DFT results

| Compound | Symmetry | System | Theory | Remark | WF [eV] |
|---|---|---|---|---|---|
| Rh4VMg3(10-10) | R-3m, No. 166 | thickness t = 6.2 Å | HSE06 | - | 3.99 |
| Zr7Hf2(10-10) | P-62m, No. 189 | thickness t = 7.5 Å | WC | - | 3.57 |
| Co3Mo(100) | Pmmn, No. 59 | thickness t = 6.0 Å | r2SCAN | doubtful | 4.78 |
| CaY4Rh5 | P4/mmm | (110) surface, 7.2 Å film | r2SCAN | - | 3.72 |
| ScGeTe | - | (100) film, about 10 Å thick (on the ordered crystal's own axes) | PBEsol | - | 4.39 |
| ZrTiB4 | P6/mmm | (11-20) surface, 6.2 Å film | LDA | - | 4.50 |
| CuAg4La5(101) | P4/mmm, No. 123 | thickness t = 14.5 Å | BEEF-vdW | - | 3.36 |
| NpFe2Si2 | I4/mmm | (100) surface, 3.9 Å film | N12 | - | 4.15 |